Calculated properties

Calculations on the (Mg_{Zr}–Y_{Zr}) defect complex in monoclinic ZrO2 (charge 0, spin 1/2, about C1 symmetry, nucleus: O with 3 Zr at 2.07 to 2.14 Å, 2.6 Å from the atom with the most spin) with PBEsol on HSE06 geometries yield an isotropic ¹⁷O hyperfine coupling a of -5.59 MHz, an axial ¹⁷O hyperfine coupling b (A∥ = a + 2b) of -9.40 MHz, a quadrupole coupling eQVzz/h of ¹⁷O of -0.89 MHz and a net spin on the atom (in its Voronoi cell) of 0.059 electrons. With HISS, we obtain for Li_{Al} in 2H-AlN (spin magnetic moments of 1 and 0 μB in charge states -1 and -2, respectively) (remark: such values missed their lab check) a vertical emission energy if radiative (electron capture at charge -1) of 3.32 eV, a vertical photoionization energy (electron release from charge -2) of 5.29 eV, a vertical emission energy if radiative (hole capture at charge -2) of 1.32 eV and a vertical photoionization energy (hole release from charge -1) of 3.29 eV. With binary-encounter-Bethe (BEB) theory on Hartree-Fock orbitals with an ωB97M-V threshold, we obtain for gaseous In(vinyl)3 (name: trivinylindium) (remark: not checked against measurements) a total electron-impact ionization cross section at 10 eV of 0.228 Å². Calculations on Nb on C's site in C (space group Fd-3m) (charge 0, spin 1/2, about D2d symmetry, nucleus: Nb with 12 C at 1.89 to 2.59 Å, part of the defect and with the most spin) with r²SCAN on HSE06 geometries (remark: transition-metal guests' couplings missed their lab check; much of the isotropic part may be the PAW potential's error; the PAW potential put a test molecule's isotropic part far off; the orbital term is left out, and may be large; in a test radical the isotropic part was over 25% off the all-electron value) yield an isotropic ⁹³Nb hyperfine coupling a of -155 MHz. Calculations on magnesium- and tungsten-codoped HfO2, space group Pbcn (No. 60), cation-site fractions 6.25% Mg and 6.25% W (fully relaxed Hf28Mg2W2O64 supercell, one special quasi-random structure) with HSE06 on r²SCAN+rVV10 geometries (remark: not checked against measurements) yield a highest filled level relative to the polar Pca21 phase's (aligned at the anions) of -0.28 eV and a lowest empty level relative to the polar Pca21 phase's (aligned at the anions) of 0.08 eV. With HSE06, we obtain for the (La_{Hf}–W_{Hf}) defect complex in monoclinic HfO2 (charge -2, spin 3/2, about C1 symmetry, nucleus: Hf with 7 O at 2.03 to 2.27 Å, 3.35 Å from the atom with the most spin) (remark: hardly checked against measurements for such a metal; the isotropic part lacks core polarization) a principal ¹⁷⁷Hf hyperfine value (smallest in size) of 5.31 MHz, a principal ¹⁷⁷Hf hyperfine value (middle in size) of 5.87 MHz and a principal ¹⁷⁷Hf hyperfine value (largest in size) of 6.07 MHz. Calculations on the reaction WOCl4* + H* → WOCl3* + HCl* on Si-terminated tetragonal WSi2(112) precovered with 7.2 H per nm² (1.24 nm² cell) with r²SCAN+rVV10//rev-vdW-DF2 (remark: the same calculation in rev-vdW-DF2 missed its lab check on clean surfaces' barriers; the barrier may be too high, as the path starts above the reactants' lowest state; the layer rearranges into a higher form than its reference, and a lower one may exist; the clean surface's value is doubtful; the barrier may be too low, as DFT didn't follow the whole path; the clean surface was searched harder than the layer; DFT didn't follow the whole path; further bonds break past the saddle) yield an energy of the transition state less that on the clean surface, both relative to the gas of 1.00 eV. Calculations on a free-standing [010] nanowire (d = 0.87 nm) of PdSi (space group Pnma) (14-atom Pd7Si7 repeat unit, axial transport at 300 K) with RPBE on rescaled r²SCAN geometries (remark: not checked against measurements) yield a ballistic conductance of 3.55 G₀, a ballistic conductance per cross-sectional area of 0.447 ×10¹⁵ S/m², a ratio to the bulk's ballistic conductance per area of 0.921 and a ratio to the bulk's conductivity (at the same constant relaxation time) of 0.504. With TASK, we obtain for a Ga vacancy near the interface of an Al2O3 layer on an In0.5Ga0.5As(110) substrate (In0.5Ga0.5As side of interface 1 (upper (110) face, against Al2O3), 5.0 Å deep, coordinated by 4 As) (remark: one site in one model; a metastable level in HSE06; the defect moves or rebonds away from this site; not converged with the cell's size; the same calculation in HSE06 missed its lab check) a transition level above valence band of In0.5Ga0.5As (+1/0) of 0.53 eV and a transition level above valence band of In0.5Ga0.5As (0/-1) of 0.34 eV. Calculations on an O atom (bonded to 1 Ga and 3 Zn; 3.42 Å from the defect) at an O vacancy (charge +2; the missing O was bonded to 2 Ga and 1 Zn; nearest metals Ga at 1.7 Å, Ga at 2.0 Å, Zn at 2.3 Å, Ga at 2.6 Å and Ga at 2.7 Å) in amorphous Ga-Zn-O with Ga:Zn = 1:1 with HSE06 on r²SCAN geometries (remark: such values missed their lab check; a learned potential made the glass) yield a quadrupole coupling C_Q of ¹⁷O of -3.32 MHz. With r²SCAN ΔSCF on r²SCAN+rVV10 geometries, we obtain for a surface Ti atom (bonded to 4 O and F, and to I of the adsorbate; 1.7 Å below the adsorbate-free surface's top heavy atom) beside reacted SiH2I2 (split into FH2ISi (with F from the slab, with no bond to the surface) and I (on Ti)) on fluorinated anatase TiO2 (101), terminal F density 5.2 nm⁻², bridging F density 5.2 nm⁻² (surface coverage 0.86 nm⁻²) (remark: its lab check passed, but had no case like this; other products may be lower; less sure, as electrons probably drifted into a level that the hole pulls down; less sure for a transition metal in a compound) a core-level Ti 2p3/2 binding-energy shift (relative to the substrate's own line) of -0.44 eV and a final-state (screening) part of the Ti 2p3/2 shift (relative to the substrate's own line) of -0.19 eV. With r2SCAN, we obtain for magnesium on the gallium sublattice at the Ga-core 30° Shockley partial dislocation in GaSb (space group F-43m) (Burgers vector 1/6⟨112⟩, line along ⟨110⟩, glide plane (111), core structure: glide set, with its core atoms paired along the line, one defect per 17.3 Å of line) a distance from Mg to its nearest atom (at the core, charge -1) of 2.77 Å, a Löwdin charge of Mg (at the core, charge -1) of 1.35 e, a distance of its best site from the core's centre (charge -1) of 3.7 Å and an excess Voronoi volume of its best site in the clean core (charge -1) of 5.0 %. With PBEsol ΔSCF on r²SCAN geometries, we obtain for the (Cl_{C}–O_{i}) defect complex in 4H-SiC (4H polytype, charge +3, on the C site with 4 Si at 1.88 to 1.90 Å, atom: C with 1 O at 1.43 Å and 3 Si at 1.81 to 1.88 Å, 1.4 Å from the defect) (remark: such values missed their lab check) a core-level C 1s binding-energy shift (relative to the same site in the perfect crystal) of 2.30 eV and a core-level C 1s binding-energy shift (relative to the mean over C's sites in the perfect crystal) of 2.27 eV. Calculations on the (B_{Si}–Va_{N}) defect complex in β-Si3N4 (on N bonded to 3 Si at 1.73 Å on average, magnetization 0 μB per cell at charge +2 and 1 μB per cell at charge +1) with HSE06 (remark: one charge is never the lowest (negative U); such energies were too low in their lab check) yield a vertical emission energy if radiative (electron capture at charge +2) of 1.92 eV and a vertical photoionization energy (hole release from charge +2) of 3.85 eV. With ωB97M-V/SMD//B3LYP-D4, we obtain for the aqueous reaction of water with the SiO2 model cluster Si(OH)F2-OSiH3 that breaks the Si–O bond (1 M etchant, no further explicit water, associative path) (remark: this method missed its lab check) an electronic energy of the reactant complex relative to the separated reactants of -24.9 kJ/mol, an electronic energy of the first transition state relative to the separated reactants (Si-O forms) of -3.7 kJ/mol, an electronic energy of the intermediate relative to the separated reactants (adduct) of -10.5 kJ/mol, an electronic energy of the second transition state relative to the separated reactants (Si-O breaks and H transfer) of 91.9 kJ/mol and an electronic energy of the product complex relative to the separated reactants of -3.6 kJ/mol. Calculations on a Zn atom (bonded to 5 O; to 4 O without the defect; 3.97 Å from the defect) at an O vacancy with one H 3.1 Å away (charge -1; as H on metal; the missing O was bonded to 1 In, 2 Ga and 1 Zn; the metals nearest to the vacant site are Zn at 1.6 Å, In at 2.0 Å, Ga at 2.3 Å, In at 3.2 Å and Ga at 3.4 Å) in a-InGaZnO4 (low density, 5.24 g/cc) with r2SCAN (remark: such values missed their lab check; a learned potential made the glass; it may ionize in a larger cell; metals trap two of the electrons, and in HSE06 such forms are almost never as stable as charge +1) yield a quadrupole coupling C_Q of ⁶⁷Zn of 15.0 MHz and a field-gradient asymmetry η of 0.84. Calculations on a Ga atom (bonded to 4 O; 2.58 Å from the defect) at interstitial H (charge +1; as a hydroxyl; nearest metals Zn at 2.4 Å, Ga at 2.4 Å, Ga at 2.6 Å, Zn at 2.6 Å and Ga at 2.8 Å) in amorphous Ga-Zn oxide (Ga:Zn = 2:1) with HSE06 on r²SCAN geometries (remark: such values missed their lab check; a learned potential made the glass; includes a lasting rearrangement of the glass) yield a quadrupole coupling C_Q of ⁷¹Ga of 20.5 MHz. Calculations on the reaction CoCp(CO)2 → Co(C5H5)(CO)* + CO* (dissociative adsorption) on clean Re(0001) (lateral cell area of 1.05 nm²) with r²SCAN+rVV10 (remark: not checked against measurements) yield an adsorption energy before reaction (negative if bound) of -3.94 eV, a reaction energy (from the separated reactants to the product) of -4.17 eV and a reaction energy (from the separated reactants to the product, at the best site found) of -4.27 eV. Calculations on Ta on In's site in InAl3As4 (space group P-43m) (an ordered alloy) with r2SCAN yield a Bader charge of the Ta atom (defect charge +2) of 1.61 e, a Bader charge of the Ta atom (defect charge +1) of 1.47 e and a Bader charge of the Ta atom (defect charge 0) of 1.28 e. Calculations on an N vacancy near the interface of Si3N4 on the polar faces of GaN (Si3N4/GaN interface #2 (N-polar, (000-1)), 1.8 Å on the amorphous Si3N4 side, bonded to 3 Si) with TASK (remark: one site in one model; shallow levels aren't counted) yield a stable charge with the Fermi level at the VBM of GaN of 3 e and a stable charge with the Fermi level at the CBM of GaN of -1 e. Calculations on the ligand transfer F* + AlCl3 → Cl* + AlFCl2, which hands Cl to a top Al atom (originally bonded to 4 F and 2 O) on amorphous AlOF (A = 1.39 nm² per surface cell) with r²SCAN+rVV10 (remark: this method missed its lab check on barriers; a higher saddle may lie on the way; a more strongly bound state lies off this path; one site of one small amorphous model; the saddle covers only part of the step; the saddle may be that of another motion; the starting site has a lower form) yield an overall barrier (largest rise from any state to a later one, desorption included) of 1.92 eV. Calculations on 2H-MoTe2 (P63/mmc) with V on 3.12% of the Mo sites (4.1×10²⁰ cm⁻³) (bulk layered crystal, periodic array of neutral dopants, at the undoped r2SCAN+rVV10 lattice, no spin-orbit coupling) with LAK on r²SCAN+rVV10 geometries (remark: not checked against measurements) yield an energy of the conduction valley at K relative to the band edge (undoped host) of 0.171 eV, a change on doping in the energy of the conduction valley at K relative to the band edge of -0.005 eV, a depth of the valence valley at K below the valence band edge (undoped host) of 0.025 eV and a change on doping in the depth of the valence valley at K below the valence band edge of -0.015 eV. With r2SCAN, we obtain for interfacial Ti at coincident Rh(111)/TiN(001) (area per solute 1.00 nm², supercell with 16:11 surface cells, rotation angle 4.3°, in-plane strains in TiN of 2.4% and -0.8%) (remark: not checked against measurements; an idealized interface, with no sites tried inside the TiN; the host has moments that may be an artifact) a free-surface segregation energy from a substitutional site in bulk Rh (negative if bound) (solute on the Rh fracture surface) of -0.36 eV. With LAK on r²SCAN geometries, we obtain for an O atom (bonded to 3 In; 3.56 Å from the defect) at an O vacancy holding one H (charge -1; as H on metal; the missing O was bonded to 3 In and 1 Ga; nearest metals In at 1.8 Å, Ga at 1.9 Å, In at 2.4 Å, In at 2.8 Å and In at 3.4 Å) in a-In–Ga–Zn–O with cation ratio In:Ga:Zn = 10:1:1 (remark: such values missed their lab check; a learned potential made the glass; it may ionize in a larger cell; metals trap two of the electrons, and in HSE06 such forms are almost never as stable as charge +1) a quadrupole coupling C_Q of ¹⁷O of 5.07 MHz.